Simulation summary

crystal, system, functional, remark, result
"rearranged surface-fluorinated m-ZrO2(-111) slab bearing F, with HF adsorbed at an areal density of 6.0 nm⁻²", 1.33 nm² slab cell, r²SCAN+rVV10, "a rebuilt layer, which a real surface needn't reach; from a provisional projection", "average ICOHP of intact back bonds to F and O before modification, for surface Zr that bonds to 1 added F -3.47 eV; ICOHP_avg of unbroken back bonds to F and O (modified surface, surface Zr bonded to 1 added F) -3.72 eV"
"fluorinated In2O3(111) in the bixbyite structure, with 3.4 bridging F nm⁻², after replacing 1.7 O nm⁻² by 2 F each", 1.78 nm² slab cell, r²SCAN+rVV10, from a provisional projection, "average ICOHP of intact back bonds to F and O before modification, for surface In that bonds to 1 added F -3.51 eV; ICOHP_avg of unbroken back bonds to F and O (modified surface, surface In bonded to 1 added F) -3.58 eV"
"fluorinated monoclinic-phase HfO2(001), 7.6 bridging F per nm², after adsorbing 0.9 HF per nm²", 1.05 nm² slab cell, r²SCAN+rVV10, from a provisional projection; the starting surface has a lower form, "average ICOHP of intact back bonds to F and O before modification, for surface Hf that bonds to 1 added F -5.07 eV; ICOHP_avg of unbroken back bonds to F and O (modified surface, surface Hf bonded to 1 added F) -4.16 eV"
"fluorinated rutile SnO2(110) (4.7 terminal F/nm², 4.7 bridging F/nm²) after replacement of 1.6 O/nm² with 2 F each", 1.29 nm² slab cell, r²SCAN+rVV10, "a rebuilt layer, which a real surface needn't reach; from a provisional projection; sensitive to the slab's thickness", "mean ICOHP of the intact back bonds to F, O before the modification (lifted surface Sn bonded to 2 F of the added atoms) -4.30 eV; mean ICOHP of the intact back bonds to F, O after the modification (lifted surface Sn bonded to 2 F of the added atoms) -4.21 eV"